First-principles data

PBEsol predicts that Hᵢ⁰ in LuCr₄Al₈ (space group #139) (26-atom cell) has a largest shift of a host atom of 0.075 Å.
MS-B86bl predicts that V_{C}⁰ in Si₃CSn₂ (space group #8) (36-atom cell) has a density of states within about 0.4 eV of the Fermi level of 0.146 states/eV per atom.
PBEsol+SOC gives the (110) surface of TaMnRuGa (space group F-43m) (4.3 Å film) a surface energy of 2.31 J/m2.
HSE06 gives CsCaBr₃(100) (space group #63) (8.6 Å film) an electron affinity of 2.07 eV.
r2SCAN gives Ge substituting for Si (5-fold site) in La2Pt4SnSi3 (space group C222) (1 in 9) a density of states within about 0.4 eV of the Fermi level of 0.464 states/eV per atom.
MS1 gives V_{Co}⁰ in Co₂AuSe₄ (space group #141) (28-atom cell, from the pure elements) (remark: doubtful: it includes the strain energy of another functional's geometry) a formation energy of 2.92 eV.
r2SCAN+rVV10 predicts that Ti_{Cr} (next to 8 Cr) in V₃Cr₄ (space group #148) (1 in 16) has a substitution energy of 0.33 eV.
r2SCAN predicts that BaZn₂Bi₂(100) (space group #139) (10.0 Å film) has a density of states within about 0.2 eV of the Fermi level of 0.203 states/eV per atom.
optB88-vdW gives As_{Li}⁰ in Li₂CaZrAs₄ (space group #99) (32-atom cell, from the pure elements) (remark: doubtful: it includes the strain energy of another functional's geometry) a formation energy of 1.74 eV.
HSE06 predicts that Ga₂PAs (space group #123) has a theoretical band gap of 0.00 eV. Experimentally, GaP0.5As0.5 (alloy, F-43m) has a band gap of 2.05 eV.
PBEsol gives Cs₂WO₂F₄ (space group #12) a volume of 18.9 Å³/atom.
HSE12s predicts that the (100) surface of K2NaNbO4 (space group I-4) (8.6 Å film) has an electron affinity of 1.02 eV.
HSE06 predicts that the (110) surface of Ta5WRu4 (space group P4/mmm) (6.8 Å film) has a density of states within about 0.2 eV of the Fermi level of 0.502 states/eV per atom.
r2SCAN+SOC gives the (010) surface of In3Al2P5 (space group C2/m) (7.5 Å film) a density of states within about 0.2 eV of the Fermi level of 0.227 states/eV per atom.
r2SCAN predicts that YZr₅Zn₆(001) (space group #71) (7.1 Å film) has a surface energy of 1.80 J/m2.
HSE06 predicts that YCuSb₂(100) (space group #129) (10.6 Å film) has a work function of 4.40 eV.